Computed values

Crystal  System  Method  Remark  Log10 of the rate constant of the reaction from the adsorbed state in s⁻¹ (250 °C)
bare W(110)  reaction Ru(chd)(CO)3 → C9H7O3Ru* + H* (by C-H scission; Ru(chd)(CO)3 = tricarbonyl(1,3-cyclohexadiene)ruthenium), 1.13 nm² cell, gas at 10 Pa  transition-state theory on optB88-vdW//r2SCAN+rVV10  r2SCAN+rVV10 missed its lab check on sticking probabilities; with estimated vibrations  -1.6
amorphous SiO2 with 4.1 OH per nm²  reaction O-[C4H12NSi]* + AlMe3 → O-AlMe2* + [C4H12NSi]Me (AlMe3 = trimethylaluminium) at a full inhibitor layer of bis(dimethylamino)dimethylsilane (bound by SiMe2(NMe2)2 + H* → SiC4H12N* + C2H7N; 2.1 per nm²), less one molecule per cell,, 1.45 nm² cell, gas at 10 Pa  transition-state theory on HSE06-D3(BJ)//r2SCAN+rVV10  not checked against measurements; one patch of a glass that a learned potential made; the reference layer relaxed to a lower form; the slab has a lower form; with estimated vibrations  -8.0
amorphous Si3N4 with 4.3 NH2 and 4.3 NH per nm²  reaction N-H* + RuCpEt(CO)2 → N-Ru(C5H5)(CO)2* + C2H6 (RuCpEt(CO)2 = dicarbonyl(cyclopentadienyl)(ethyl)ruthenium), 1.16 nm² cell, gas at 10 Pa  transition-state theory on optB88-vdW//r2SCAN+rVV10  r2SCAN+rVV10 missed its lab check on sticking probabilities; its edge-sharing tetrahedra may be unusually reactive; one patch of a glass that a learned potential made; the slab has a lower form; with estimated vibrations  -8.3
OH-terminated amorphous Al2O3 (7.2 OH nm⁻²)  reaction Mo(CO)6 → Mo(CO)5* + CO at a full inhibitor layer of acetylacetone (enol) (bound by Hacac + OH* → C5H7O2* + H2O; 3.6 per nm²), supercell area 1.11 nm², p_gas = 10 Pa  transition-state theory on optB88-vdW//r2SCAN+rVV10  not checked against measurements; a surface atom is drawn up, over an unknown barrier; an unconfirmed saddle; one patch of a glass that a learned potential made; the slab has a lower form; with estimated vibrations  -4.7